Simulation summary

## Ti3NbO8 [P2/m]
r2SCAN+U results
average net Bader charge per Ti atom: 2.38 e
average net Bader charge per Nb atom: 2.70 e
average net Bader charge per O atom: -1.23 e

## orthorhombic Ni3Zn [Pmmn]
r²SCAN results
average net Bader charge per Ni atom: -0.09 e
average net Bader charge per Zn atom: 0.28 e

## cubic CoZn7 [Fm-3m]
r²SCAN results
average net Bader charge per Co atom: -0.13 e
average net Bader charge per Zn atom: 0.02 e

## orthorhombic PdCu14Ge [Amm2]
r²SCAN results
average net Bader charge per Pd atom: -0.43 e
average net Bader charge per Cu atom: 0.02 e
average net Bader charge per Ge atom: 0.08 e